Task: estimate the r2SCAN result for Rh4PdPt2 (space group R-3m, rhombohedral).
Answer: electric field gradient (EFG) Vzz at platinum nuclei 4.20 ×10²¹ V/m² and platinum electric field gradient (EFG) asymmetry parameter 0.00

Task: estimate the r²SCAN+rVV10 result for Li2Sn(OH)6·2H2O (space group P21/c, monoclinic) (T = 300 K).
Answer: median phonon group velocity (heat-carrying modes, minimum-κ direction) 1.8 km/s

Task: estimate the r2SCAN result for HfNiAu (space group Cmcm, orthorhombic).
Answer: electric field gradient (EFG) Vzz at gold nuclei -17.7 ×10²¹ V/m², gold electric field gradient (EFG) asymmetry parameter 0.23, absolute value of the nuclear quadrupole coupling constant of gold 234 MHz and maximum gold nuclear quadrupole resonance (NQR) frequency 118 MHz

Task: estimate the r²SCAN + spin-orbit coupling result for Co4NiPt3 (space group Immm, orthorhombic).
Answer: MAE per unit volume 0.32 MJ/m³, MCA energy 0.040 meV per magnetic atom, anisotropy field Ba 0.71 T, magnetic hardness parameter 0.56 and theoretical maximum energy product 249 kJ/m³

Q: What does r²SCAN with HSE06 band edges give for Y on W's site in YWN3 (space group C2/c) (in the growth that favours it most)?
A: The formation energy in the -2 charge state with the Fermi level at the valence band maximum is 9.10 eV and the formation energy in the -3 charge state with the Fermi level at the valence band maximum is 10.90 eV.

Q: What does r²SCAN with HSE06 band edges give for a F_i center in BaCuSF (space group P4/nmm, tetragonal) (in the growth environment that most promotes this defect) (remark: further charges may be stable)?
A: The defect formation enthalpy with the Fermi energy at midgap is 0.70 eV.

Q: What does r²SCAN+rVV10 give for Ba2AuS3 (space group Immm, orthorhombic)?
A: The electric field gradient (EFG) Vzz at gold nuclei is 31.3 ×10²¹ V/m² and the gold electric field gradient (EFG) asymmetry parameter is 0.59.

Task: estimate the r²SCAN + spin-orbit coupling result for TaFeGe (space group Pnma).
Answer: Ta orbital moment for magnetization along the b axis -0.013 μ_B and Ta orbital moment for magnetization along the a axis 0.001 μ_B

Q: What does r²SCAN + spin-orbit coupling give for Sc6CoGa5 (space group Cmmm, orthorhombic)?
A: The MAE per unit volume is 0.0016 MJ/m³ and the MCA energy is 0.0022 meV per magnetic atom.

Task: estimate the r²SCAN + spin-orbit coupling result for ZrCrAs (space group P-62m).
Answer: MAE per unit volume -0.039 MJ/m³ and MCA energy -0.012 meV per magnetic atom

Task: estimate the r2SCAN result for LiSrHg2F8 (space group P-1, triclinic).
Answer: electric field gradient (EFG) Vzz at mercury nuclei 14.9 ×10²¹ V/m², mercury electric field gradient (EFG) asymmetry parameter 0.74, absolute value of the nuclear quadrupole coupling constant of mercury 139 MHz and maximum mercury nuclear quadrupole resonance (NQR) frequency 75.7 MHz

Task: estimate the r2SCAN result for SrSO4 (space group P6422, hexagonal) (T = 300 K).
Answer: median speed of heat-carrying phonons along the highest-κ direction 2.3 km/s

Q: What does r2SCAN give for AgCoIO6 (space group C2, monoclinic)?
A: The magnitude of the Ag spin magnetic moment with spin-orbit coupling is 0.35 μ_B.

Task: estimate the r²SCAN + spin-orbit coupling result for Cs2PtO2 (space group I4/mmm).
Answer: oxygen orbital moment m_orb for S ∥ c -0.026 μ_B and Pt orbital moment for magnetization along the b axis 0.248 μ_B

Task: estimate the r²SCAN with HSE06 band edges result for CuSe2 on Ge(111) (remark: this method failed its lab check).
Answer: n-type Schottky barrier 0.40 eV and p-type Schottky barrier 0.25 eV

Task: estimate the HSE06 + spin-orbit coupling result for holes in CuCoZrS4 (space group Imma, orthorhombic).
Answer: S at carrier concentration 1e+18 cm⁻³ and T = 900 K 369 μV K⁻¹, S at carrier concentration 1e+19 cm⁻³ and T = 900 K 494 μV K⁻¹, S at carrier concentration 1e+20 cm⁻³ and T = 900 K 305 μV K⁻¹ and S at carrier concentration 1e+21 cm⁻³ and T = 900 K 129 μV K⁻¹